First-principles data

PBE0-D3(BJ) predicts that the gas-phase reaction Ag(thd) → Ag + thd (thd: 2,2,6,6-tetramethyl-3,5-heptanedionato) has a R(Ag-O_LG) in the reactant, LG = leaving group of 2.169 Å, a total Wiberg-Mayer bond order to the dissociating ligand of 0.49, a Bader fragment charge of the leaving ligand before dissociation of -0.71 e and a ΔE<sub>elec</sub> for dissociation into unrelaxed fragments of 278 kJ/mol. PBE0-D3(BJ) predicts that the gas-phase reaction Ag(dmamp) → Ag + dmamp (dmamp: 1-dimethylamino-2-methyl-2-propoxo) has a R(Ag-O_LG) in the reactant, LG = leaving group of 2.101 Å, a R(Ag-N_LG) in the reactant, LG = leaving group of 2.443 Å, a total Wiberg-Mayer bond order to the dissociating ligand of 0.64, a Bader fragment charge of the leaving ligand before dissociation of -0.55 e and a ΔE<sub>elec</sub> for dissociation into unrelaxed fragments of 224 kJ/mol.